DFT results

When vacancy-compensated Ga-doped Pca2₁ ZrO$_2$, Ga on 6.25% of cation sites and vacancies on 1.56% of O sites ((111) film, +2% epitaxial strain, one Zr$_{30}$Ga$_2$O$_{63}$ SQS supercell) is calculated with r2SCAN+rVV10 (remark: not checked against measurements), the mean static permittivity (at fixed strain) is 30.7, the static permittivity normal to the film (at fixed strain) is 33.5, the mean optical permittivity is 4.96, the static permittivity along the long axis a (at fixed strain) is 21.4, the static permittivity along b (at fixed strain) is 31.5 and the static permittivity along the polar axis c (at fixed strain) is 39.1.
When Hf$_{0.25}$Zr$_{0.75}$O$_2$ in the tetragonal P42/nmc phase with 6.25% cerium substitution on the cation sublattice (zero stress, one Zr$_{23}$Hf$_7$Ce$_2$O$_{64}$ special quasirandom structure (SQS)) is calculated with LDA (remark: the same calculation in r2SCAN+rVV10 missed its lab check), the mean static permittivity (at fixed strain) is 41.1, the lowest principal static permittivity (at fixed strain) is 21.7, the middle principal static permittivity (at fixed strain) is 48.3 and the highest principal static permittivity (at fixed strain) is 53.2.
When polar orthorhombic (Pca21) HfO2 with Y on 3.12% of the cation sites, Sc on 3.12% of the cation sites and compensating vacancies on 1.56% of the O sites (stress-free, one quasi-random Hf30YScO63 cell) is calculated with HSE, the mean static permittivity (at fixed strain) is 20.6, the static permittivity along the long axis a (at fixed strain) is 18.2, the static permittivity along b (at fixed strain) is 21.9 and the static permittivity along the polar axis c (at fixed strain) is 21.7.
We ran LDA on germanium and titanium co-doped Hf$_{0.5}$Zr$_{0.5}$O$_2$, monoclinic P21/c polymorph, 3.12% and 3.12% of cation sites respectively (zero stress, one Hf$_{15}$Zr$_{15}$GeTiO$_{64}$ special quasirandom structure (SQS)) and found that its mean static permittivity (at fixed strain) is 19.1, its lowest principal static permittivity (at fixed strain) is 15.6, its middle principal static permittivity (at fixed strain) is 19.6 and its highest principal static permittivity (at fixed strain) is 22.0.
When o-Hf$_{0.5}$Zr$_{0.5}$O$_2$ (Pca2₁, polar) ((111) film, +2% epitaxial strain, one Hf$_{16}$Zr$_{16}$O$_{64}$ SQS supercell) is calculated with r²SCAN (remark: not checked against measurements), the mean static permittivity (at fixed strain) is 26.4, the static permittivity normal to the film (at fixed strain) is 24.7, the mean optical permittivity is 4.86, the static permittivity along the long axis a (at fixed strain) is 21.6, the static permittivity along b (at fixed strain) is 29.1 and the static permittivity along the polar axis c (at fixed strain) is 28.5.
When Gd-doped m-ZrO$_2$ (P21/c), 6.25 cat% Gd, with 1.56% compensating O vacancies (zero stress, one Zr$_{30}$Gd$_2$O$_{63}$ special quasirandom structure (SQS)) is calculated with GGA-PBEsol, the mean static permittivity (at fixed strain) is 20.3, the lowest principal static permittivity (at fixed strain) is 17.1, the middle principal static permittivity (at fixed strain) is 20.9 and the highest principal static permittivity (at fixed strain) is 22.9.
When polar orthorhombic (Pca21) ZrO2 with Ga on 6.25% of the cation sites and compensating vacancies on 1.56% of the O sites (stress-free, one quasi-random Zr30Ga2O63 cell) is calculated with LDA, the mean static permittivity (at fixed strain) is 28.4, the static permittivity along the long axis a (at fixed strain) is 21.4, the static permittivity along b (at fixed strain) is 27.7 and the static permittivity along the polar axis c (at fixed strain) is 36.0.
We ran r2SCAN+rVV10 with PBEsol's Born charges and ε∞ on perovskite SrTiO3 with 1 Al for Ti and 1 Nb for Ti in 8 formula units (lowest arrangement found, stress-free, space group Pm, pseudocubic axes a ≤ b ≤ c, single domain at 0 K and fixed strain) (remark: this method missed its lab check; functionals disagree over twofold along one direction; the cell is polar, so this may be a frozen ferroelectric's response; omits the quantum motion that keeps real SrTiO3 non-polar) and found that its mean static permittivity is 185, its static permittivity along a is 113, its static permittivity along b is 114 and its static permittivity along c is 327.
When polar orthorhombic HfO$_2$ with Si substituting for 6.25% of the cations ((111) film, -1% epitaxial strain, one Hf$_{30}$Si$_2$O$_{64}$ SQS supercell) is calculated with GGA-PBEsol (remark: not checked against measurements), the mean static permittivity (at fixed strain) is 24.0, the static permittivity normal to the film (at fixed strain) is 23.8, the mean optical permittivity is 5.03, the static permittivity along the long axis a (at fixed strain) is 19.9, the static permittivity along b (at fixed strain) is 26.6 and the static permittivity along the polar axis c (at fixed strain) is 25.4.
We ran LDA on polar o-HfO$_2$ co-doped with cation-site Gd (3.12%) and anion-site F (1.56%) (zero stress, one Hf$_{31}$GdO$_{63}$F special quasirandom structure (SQS)) and found that its mean static permittivity (at fixed strain) is 21.0, its static permittivity along the long axis a (at fixed strain) is 18.9, its static permittivity along b (at fixed strain) is 23.1 and its static permittivity along the polar axis c (at fixed strain) is 21.0.
We ran r²SCAN on o-ZrO$_2$ (Pca2₁, polar) ((111) film, -3% epitaxial strain) (remark: not checked against measurements) and found that its mean static permittivity (at fixed strain) is 24.4, its static permittivity normal to the film (at fixed strain) is 26.2, its mean optical permittivity is 5.05, its static permittivity along the long axis a (at fixed strain) is 20.4, its static permittivity along b (at fixed strain) is 25.2 and its static permittivity along the polar axis c (at fixed strain) is 27.8.
When polar orthorhombic (Pca21) HfO2 with Al on 6.25% of the cation sites, Si on 3.12% of the cation sites and compensating vacancies on 1.56% of the O sites (stress-free, one quasi-random Hf29Al2SiO63 cell) is calculated with LDA, the mean static permittivity (at fixed strain) is 26.1, the static permittivity along the long axis a (at fixed strain) is 19.0, the static permittivity along b (at fixed strain) is 25.3 and the static permittivity along the polar axis c (at fixed strain) is 33.9.